DFT-HSE06 gives a defect pair of substitutional C on the B site and substitutional C on the N site (CB–CN) in h-boron nitride (P6₃/mmc) (at the measured lattice, charge -1, spin 1/2, about C2v symmetry, nucleus: B with 3 N at 1.42 to 1.45 Å, 4.35 Å from the atom with the most spin, mean of 2 alike) (remark: in a test radical the isotropic part was over 25% off the all-electron value) a ¹¹B isotropic HFCC of 1.17 MHz and an axial part b of the boron-11 hyperfine tensor (where A∥ = a + 2b) of 1.17 MHz.